| Compound | Case | Functional | Remark | log10 of the site-normalized backward rate constant in s⁻¹ at unit coverages, 300 °C |
|---|---|---|---|---|
| O3* → O2* + O* on acac-precovered Rh(111) (1.9 acac/nm²) | 1.57 nm² cell, acac: acetylacetonate | harmonic transition-state theory on rev-vdW-DF2 | this method missed its lab check on clean surfaces' barriers; the layer rearranges into a higher form than its reference, and a lower one may exist; no saddle, as the path falls straight to the products; may be too fast, as any rise to the separated fragments isn't counted; a reactant or product has no intact minimum | -7.7 |